Simulation summary

According to r²SCAN+SOC, orthorhombic Ag1 Bi2 Cu1 In2 (#22) (remark: doubtful: it includes the strain energy of another functional's geometry) has an energy of formation of 0.1 eV/atom.
According to PET-OMat-S (machine-learned potential), rhombohedral Sb4 Te3 (#166) has an energy of formation of -0.1 eV/atom.
At the PET-MAD-S 1.6 (machine-learned potential) level, monoclinic C6 Ge4 Si3 Sn3 (#8) shows an energy of formation of 0.5 eV/atom.
At the r²SCAN level, rhombohedral Rb4 Se1 Te1 (#166) shows an energy of formation of -1.2 eV/atom.